Computed values

PET-MAD-S 1.6 (machine-learned potential) gives TaNbVSi6 (space group P2) an atomic volume of 13.7 Å3/atom. r2SCAN gives TiCr5 (space group C2/m) a minimum distance from Ti to its nearest neighbors of 2.492 angstrom and a first-shell Ti bond distance (max.) of 2.851 angstrom.